HSE06 run on calcium iridate (space group Pnma) finished: sizes of the largest moments within atomic spheres (Ir) = 0.49 μB, sizes of the largest moments within atomic spheres (O) = 0.12 μB
HSE06 run on Sr2CoTcO6 (space group P-1) finished: sizes of the largest moments within atomic spheres (Co) = 2.64 μB, sizes of the largest moments within atomic spheres (Tc) = 0.53 μB, sizes of the largest moments within atomic spheres (O) = 0.10 μB
HSE06 run on Ti₅S₈ (space group Pm) finished: sizes of the largest moments within atomic spheres (Ti) = 0.86 μB
HSE06 run on lithium superoxide (space group Pbca) finished: sizes of the largest moments within atomic spheres (O) = 0.31 μB
HSE06 run on Cr₂VMoO₆ (space group R3) finished: sizes of the largest moments within atomic spheres (Cr) = 2.39 μB, sizes of the largest moments within atomic spheres (Mo) = 1.63 μB, sizes of the largest moments within atomic spheres (V) = 1.57 μB
HSE06 run on CsLiFe₂Cl₈ (space group C2/m) finished: sizes of the largest moments within atomic spheres (Fe) = 3.94 μB, sizes of the largest moments within atomic spheres (Cl) = 0.15 μB
HSE06 run on Mn₃Ti₅O₁₆ (space group Cm) finished: sizes of the largest moments within atomic spheres (Mn) = 2.65 μB
HSE06 run on CsRbTcO₄ (space group P2₁/m) finished: sizes of the largest moments within atomic spheres (Tc) = 0.42 μB
HSE06 run on NiV₂Se₅ (space group Cmcm) finished: sizes of the largest moments within atomic spheres (V) = 1.40 μB, sizes of the largest moments within atomic spheres (Ni) = 0.74 μB, sizes of the largest moments within atomic spheres (Se) = 0.16 μB
HSE06 run on Cd₂Mn(PO₄)₂ (space group P1̄) finished: sizes of the largest moments within atomic spheres (Mn) = 4.23 μB
HSE06 run on ZnMnRuO₆ (space group P4₂nm) finished: sizes of the largest moments within atomic spheres (Mn) = 2.60 μB, sizes of the largest moments within atomic spheres (Ru) = 1.04 μB, sizes of the largest moments within atomic spheres (O) = 0.18 μB
HSE06 run on Cs2WI2Cl4 (space group I4/mmm) finished: sizes of the largest moments within atomic spheres (W) = 1.21 μB